1. Ca2Ga3Al (Cm), (010) surface, 9.0 Å film: HSEsol DOS near E_F (about ±0.2 eV) 0.403 states/eV per atom
2. TaRhP(001) slab (Pnma, no. 62), t_film = 7.1 Å: r2SCAN+D3(BJ)-ATM DOS near E_F (about ±0.2 eV) 0.671 states/eV per atom